Simulation summary

When a C atom (bonded to 2 H, C and S) of intact adsorbed BuSH on (110) surface of molybdenum with a 2×1 superstructure of oxygen in threefold hollows at half-monolayer coverage (at a coverage of 0.89/nm²) is calculated with r2SCAN on r2SCAN+rVV10 geometries (remark: at best metastable, as a reacted form is lower), the Bader charge of C (ground state) is -0.12 e, the Bader charge of C (with the core hole, counting its charge) is -1.09 e and the adsorbate's gain of Bader electrons with the core hole (which overstates the charge transfer) is 0.56.
When an As<sub>O</sub> center in monoclinic hafnium dioxide (O site surrounded by 3 Hf atoms averaging 2.08 Å away, m<sub>tot</sub>(q = +3) = 0 μB, m<sub>tot</sub>(q = +2) = 1 μB, q = +3 not in its ground-state configuration) is calculated with DD-r2SCAN + one-dimensional multiphonon theory with HSE06 coupling (remark: it has rearranged away from the named sites; one charge is never the lowest (negative U); other routes probably dominate; depends on where the coupling is taken; such values missed their lab check badly, and real capture can be far faster), the direct multiphonon capture cross-section at 300 K (electron capture at charge +3) is 7.5e-22 cm².